First-principles data

wet-etch step in which water, helped by NH3, breaks the Si-Si bond of Si(OH)2-Si on an edge of a ten-atom silicon cluster terminated by H (cluster model of the (100) Si face), associative pathway, 3 additional explicit waters, etchant concentration 1 mol/L by PBE0-D3(BJ)/SMD//B3LYP-D4 (remark: this method missed its lab check) → Gibbs free energy of the product complex relative to the separated reactants at 25 °C -56.5 kJ mol⁻¹
one He atom on free-standing graphene with a trivacancy by rev-vdW-DF2 on r2SCAN+rVV10 geometries (remark: r2SCAN+rVV10 missed its lab check on the few such cases measured) → E_ads (physisorption, negative = bound) -0.021 eV
gas-phase abstraction Si(CH3)3(N(CH3)2) + Cl → Si(CH2)(CH3)2(N(CH3)2) + HCl by ωB97X-D3(BJ) → R_C–H (reacting bond in reactant 1) 1.10 Å, Mayer bond order (MBO) of the reactive C–H bond in the first reactant 0.92, first-reactant Hirshfeld net charge on the reacting C -0.24 e
oxygen vacancy with an added sulfur atom near the interface of orthorhombic Hf0.5Zr0.5O2(100) deposited on amorphous SiO2, in o-Hf0.5Zr0.5O2, 0.3 Å away from interface 1 by HSE (remark: one site in one model; not checked against measurements) → energy required to remove the S atom to a free neutral atom at fixed defect charge +2 1.16 eV, energy required to remove the S atom to a free neutral atom at fixed defect charge +1 2.83 eV, energy required to remove the S atom to a free neutral atom at fixed defect charge 0 3.73 eV, energy required to remove the S atom to a free neutral atom at fixed defect charge -1 3.39 eV, binding energy (positive if bound) relative to a free S atom (Fermi level at mid-gap of orthorhombic Hf0.5Zr0.5O2) 1.58 eV, binding energy (positive if bound) relative to a free S atom (Fermi level at the CBM of orthorhombic Hf0.5Zr0.5O2) 2.88 eV
gas-phase dissociation AcOtBu → CH3C(O)OC(CH3)2 + CH3, parent molecule: tert-butyl acetate by CCSD(T)//ωB97X-D3(BJ) (remark: not checked against measurements) → bond cleavage energy at 0 K 3.77 eV
ZnO, F on the O site next to Ag on the Zn site, charge 0, atom: Ag with 3 O at 2.23 Å and 1 F at 2.55 Å, part of the defect by r2SCAN ΔSCF (remark: such values missed their lab check, which had only other elements) → Ag 3d core-level shift with respect to Ag_Zn in the -1 charge state 0.82 eV, Ag 3d initial-state CLS vs. Ag_Zn (q = -1) 0.80 eV, final-state contribution to the Ag 3d core-level shift relative to Ag on the Zn site in charge state -1 0.02 eV
HCOOH* dissociation into HCO* and OH* on Mo(321) with 3.0 preadsorbed (CH3)3CN per nm², slab area 1.67 × 10⁻¹⁴ cm² per cell by harmonic transition-state theory on rev-vdW-DF2 (remark: this method missed its lab check on clean surfaces' barriers; the layer has a lower arrangement that the search missed; counts from the reactant's rearranged layer; the top may be too high, as its layer is in a higher form than the reactant's; the search may have missed a lower arrangement of the layer; any barrier to entering the layer is left out) → log10 of the reactive sticking probability at 300 °C, assuming no blocking by the layer 0.0
3C-SiC (F-43m), S on C's site, charge +1, 1 unpaired electron, no free-carrier scattering, 1e20 defects/cm³ by HSE06 (partly with r2SCAN force constants) + T-matrix and Boltzmann transport (remark: the same calculation in r2SCAN missed its lab check on dopants that give free carriers; the defect's scattering is probably a little low; leaves out scattering by the defect's spin or reorientation) → mean phonon-defect scattering rate at 2 THz (force-constant perturbation only) 0.048 ns⁻¹, mean phonon-defect scattering rate at 3 THz (force-constant perturbation only) 0.28 ns⁻¹, mean phonon-defect scattering rate at 4 THz (force-constant perturbation only) 1.1 ns⁻¹, mean phonon-defect scattering rate at 6 THz (force-constant perturbation only) 11 ns⁻¹, mean phonon-defect scattering rate at 8 THz (force-constant perturbation only) 100 ns⁻¹, mean phonon-defect scattering rate at 12 THz (force-constant perturbation only) 67 ns⁻¹
a-InZnO (In:Zn = 5:1), In atom (neighbours O at 2.04, 2.11, 2.23 and 2.25 Å; H at 1.89 Å; nearest metal In at 3.08 Å; 1.89 Å from the defect) at interstitial H (charge -1; as H on metal; nearest metals In at 1.9 Å, In at 2.0 Å, In at 2.9 Å, Zn at 3.1 Å and Zn at 3.4 Å) by r²SCAN (remark: such values missed their lab check, which had only other elements; a learned potential made the glass; usually not the lowest form at this charge) → quadrupole coupling constant C_Q of ¹¹⁵In 281 MHz, quadrupole asymmetry parameter η 0.53
hydroxylated monoclinic HfO2 (-111) facet with 2.3 terminal OH and 2.3 μ-OH groups per nm², surface Hf atom (bonded to 6 O, and to O of the adsorbate; 1.8 Å below the adsorbate-free surface's top heavy atom; one of 2 alike) beside reacted 2,2,6,6-tetramethyl-3,5-heptanedione (enol) (split into C11H19O2 (on Hf) and H (on O)), θ = 0.57 nm⁻² by r2SCAN+rVV10 (remark: other products may be lower) → smallest bonded Hf–O distance 2.07 Å, longest Hf–O bond length 2.29 Å, d(Hf–O_ads) 2.25 Å
AlN, Li on the Al site next to Hf on the Al site, charge +1, spin 1, about Cs symmetry, nucleus: Al with 4 N at 1.87 to 1.91 Å, 1.91 Å from the atom with the most spin, mean of 2 alike by DD-PBE0 on HSE06 geometries → quadrupole coupling constant C_Q(²⁷Al) 6.46 MHz, Voronoi atomic spin population ρ 0.001 electrons
single interstitial Li atom in a-GeSe, charge state +1, averaged over cells by r²SCAN (remark: not checked against measurements; a learned potential made the glass) → barrier to diffuse 10 Å from its lowest-energy site 0.56 eV